r2SCAN+rVV10 predicts that a surface N atom (bonded to 3 Ti, and to Al of the adsorbate; level with the adsorbate-free surface's top heavy atom) beside the adsorbed product of the step N-H* + AlMe3 → N-AlMe2* + CH4 on TiN(111), with a full layer of NH in the places of the next N (coverage 1.08 per nm²) (remark: an idealized termination; the product may have lower forms) has a length of the shortest nitrogen–titanium bond of 1.96 angstrom, a longest N-Ti bond distance of 2.05 angstrom and a nitrogen–aluminum bond distance to the adsorbate of 1.91 angstrom.